[HSE06+D3(BJ)] O DB (two Al backbonds) + H near the a-Al2O3/ML-MoS2 interface, in the amorphous Al2O3, 0.9 Å away from interface 2 (remark: one site in one model; shallow levels aren't counted; a lower structure may be missing): stable charge state across the band gap of monolayer MoS2 = 0.00 e